{"formula": "amorphous indium-zinc oxide (2:1 In:Zn)", "case": "O atom (bonded to 4 In; 3.84 Å from the defect) at an O vacancy with one H 4.4 Å away (charge -1; as H on metal; the missing O was bonded to 2 In and 2 Zn; the metals nearest to the vacant site are In at 1.8 Å, In at 2.0 Å, Zn at 2.2 Å, Zn at 3.2 Å and In at 3.5 Å)", "xc": "LAK on r2SCAN geometries", "remark": "such values missed their lab check; a learned potential made the glass; the structure isn't a minimum in HSE06; it may ionize in a larger cell; metals trap two of the electrons, and in HSE06 such forms are almost never as stable as charge +1", "¹⁷O QCC (C_Q) [MHz]": -2.58}
{"formula": "amorphous indium-gallium oxide (1:2 In:Ga)", "case": "O atom (neighbours Ga at 1.86 Å (which has 4 O), Ga at 1.88 Å (4 O), Ga at 1.96 Å (5 O); 2.95 Å from the defect) at an O vacancy holding one H (charge -1; as H on metal; the missing O was bonded to 3 Ga; nearest metals Ga at 1.9 Å, Ga at 2.1 Å, Ga at 2.4 Å, Ga at 2.7 Å and Ga at 3.4 Å)", "xc": "HSE06 on r2SCAN geometries", "remark": "such values missed their lab check; a learned potential made the glass; it may ionize in a larger cell; metals trap two of the electrons, and in HSE06 such forms are almost never as stable as charge +1", "¹⁷O QCC (C_Q) [MHz]": 6.45, "EFG asymmetry parameter η": 0.63}
{"formula": "amorphous In-Zn oxide (In:Zn = 1:2)", "case": "O atom (bonded to 1 In and 3 Zn at 1.95 to 2.51 Å), defect-free, quenched sample 6", "xc": "r2SCAN with semicore states", "remark": "such values missed their lab check; a learned potential made the glass", "¹⁷O QCC (C_Q) [MHz]": 4.69}
{"formula": "amorphous indium-gallium oxide (1:1 In:Ga)", "case": "O atom (bonded to 1 In and 1 Ga; to 1 In and 2 Ga without the defect; 2.92 Å from the defect) at interstitial H (charge -1; as H on metal; nearest metals Ga at 1.5 Å, Ga at 2.6 Å, Ga at 2.9 Å, In at 2.9 Å and Ga at 3.0 Å)", "xc": "HSE06 on r2SCAN geometries", "remark": "such values missed their lab check; a learned potential made the glass; usually not the lowest form at this charge; includes a lasting rearrangement of the glass; the sign means little, as η is near 1", "¹⁷O QCC (C_Q) [MHz]": 4.85}
{"formula": "amorphous indium-gallium oxide (1:5 In:Ga)", "case": "O atom (bonded to 3 Ga; 3.42 Å from the defect) at interstitial H (charge -1; as a hydroxyl; nearest metals In at 2.5 Å, Ga at 2.6 Å, Ga at 2.6 Å, In at 3.0 Å and Ga at 3.2 Å)", "xc": "r²SCAN", "remark": "such values missed their lab check; a learned potential made the glass; metals trap two of the electrons, and in HSE06 such forms are almost never as stable as charge +1", "¹⁷O QCC (C_Q) [MHz]": 5.50, "EFG asymmetry parameter η": 0.54}
{"formula": "amorphous gallium-zinc oxide (1:1 Ga:Zn)", "case": "O atom (bonded to 1 Ga and 3 Zn; 2.61 Å from the defect) at an O vacancy with one H 2.5 Å away (charge -1; as H on metal; the missing O was bonded to 1 Ga and 2 Zn; the metals nearest to the vacant site are Ga at 1.6 Å, Zn at 1.7 Å, Zn at 2.2 Å, Ga at 2.9 Å and Ga at 3.3 Å)", "xc": "r²SCAN", "remark": "such values missed their lab check; a learned potential made the glass; metals trap two of the electrons", "¹⁷O QCC (C_Q) [MHz]": 3.30, "EFG asymmetry parameter η": 0.88}
{"formula": "amorphous Ga-Zn oxide (Ga:Zn = 1:2)", "case": "O atom (bonded to 1 Ga and 2 Zn at 1.82 to 1.93 Å), defect-free, quenched sample 7", "xc": "LAK on r2SCAN geometries", "remark": "such values missed their lab check; a learned potential made the glass", "¹⁷O QCC (C_Q) [MHz]": 4.70}
{"formula": "amorphous In-Ga-Zn oxide (In:Ga:Zn = 1:1:2)", "case": "O atom (bonded to 1 Ga and 2 Zn; 2.90 Å from the defect) at an O vacancy holding two H (charge +2; as one H on metal and a hydroxyl; the missing O was bonded to 1 Ga and 2 Zn; nearest metals Ga at 1.9 Å, Zn at 2.0 Å, Zn at 2.5 Å, Ga at 3.3 Å and Zn at 3.4 Å)", "xc": "HSE06 on r2SCAN geometries", "remark": "such values missed their lab check; a learned potential made the glass", "¹⁷O QCC (C_Q) [MHz]": 4.33}
{"formula": "amorphous indium-gallium oxide (2:1 In:Ga)", "case": "O atom (bonded to 3 In and 1 Ga; 2.08 Å from the defect) at an O vacancy holding two H (charge +2; as one H on metal and a hydroxyl; the missing O was bonded to 1 In and 2 Ga; nearest metals Ga at 2.0 Å, Ga at 2.1 Å, In at 2.4 Å, In at 3.0 Å and Ga at 3.7 Å)", "xc": "LAK on r2SCAN geometries", "remark": "such values missed their lab check; a learned potential made the glass", "¹⁷O QCC (C_Q) [MHz]": -2.22}
{"formula": "amorphous Ga-Zn oxide (Ga:Zn = 5:1)", "case": "O atom (bonded to 3 Ga; 3.74 Å from the defect) at interstitial H (charge -1; as H on metal; nearest metals Ga at 1.7 Å, Zn at 1.7 Å, Ga at 3.0 Å, Ga at 3.1 Å and Ga at 3.2 Å)", "xc": "r²SCAN", "remark": "such values missed their lab check; a learned potential made the glass; usually not the lowest form at this charge; includes a lasting rearrangement of the glass", "¹⁷O QCC (C_Q) [MHz]": 5.13, "EFG asymmetry parameter η": 0.44}
{"formula": "amorphous In-Ga-Zn-O (In:Ga:Zn = 1:4:1)", "case": "O atom (bonded to 1 In, 1 Ga and 2 Zn at 1.94 to 2.22 Å), pristine structure from quench run 5", "xc": "r2SCAN with semicore states", "remark": "such values missed their lab check; a learned potential made the glass; the sign means little, as η is near 1", "¹⁷O QCC (C_Q) [MHz]": 2.47}
{"formula": "amorphous In-Ga-Zn-O (In:Ga:Zn = 1:3:6)", "case": "O atom (bonded to 1 Ga and 3 Zn; to 1 Ga and 2 Zn without the defect; 2.90 Å from the defect) at an O vacancy (charge +2; the missing O was bonded to 1 Ga and 3 Zn; nearest metals Zn at 2.0 Å, Zn at 2.5 Å, Zn at 2.8 Å, Zn at 2.8 Å and Ga at 3.0 Å)", "xc": "HSE06 on r2SCAN geometries", "remark": "such values missed their lab check; a learned potential made the glass; includes a lasting rearrangement of the glass", "¹⁷O QCC (C_Q) [MHz]": -2.75}